Computed values

Compound & Symmetry & Case & Functional & Remark & Result \\
\hline
Cs2GeI4 & #139 & (100) facet, 5.8 Å thick & r2SCAN & - & IP 5.00 eV \\
AgNO3 & #167 & Hg atom occupying an Ag lattice site (HgAg), site fraction 1/6 & HSE06 & doubtful: it includes the strain energy of another functional's geometry & substitution energy 1.03 eV \\
Pb6STe5 & #2 & Ga atom occupying a Pb lattice site (GaPb) (next to 1 S and 5 Te), site fraction 1/12 & LDA & doubtful: it includes the strain energy of another functional's geometry & substitution energy 0.86 eV \\
CuAgB2F10 & #75 & - & optB86b-vdW & - & DOS within ~0.4 eV of EF 0.305 states/eV per atom; near-EF spin polarization -53.19 %; maximum local spin moment 0.734 μ_B \\
CuAl2-type Ta2Ni & I4/mcm & Ga substituting for Ni, 1 in 8 & r2SCAN & - & cell length a 6.213 Å; lattice constant c 4.856 Å; average of the 10 shortest interatomic distances from the doping site 2.638 Å; per-atom volume change ΔV/V0 1.068 % \\
Cd4Zn2S5Se & #156 & neutral Cd monovacancy (VCd) (site 4 of 4), supercell of 36 atoms & HSE06 & doubtful: the moment doesn't fit the electron count, so bands are partly filled on this k-mesh & calculated largest gap near EF 1.705 eV; calculated energy of the lowest unoccupied state relative to the highest occupied state 0.000 eV; net μ_spin per cell 1 μ_B; maximum local spin moment 0.194 μ_B \\
γ-Ge3N4 & #227 & Be atom occupying a Ge lattice site (BeGe) (6-fold site), site fraction 1/12 & SevenNet-l3i5 (machine-learned potential) & - & substitution energy 0.71 eV \\
ZrGe3 & Cmcm & (001) surface, 7.6 Å film & r2SCAN+SOC & - & calculated Eg 0.00 eV \\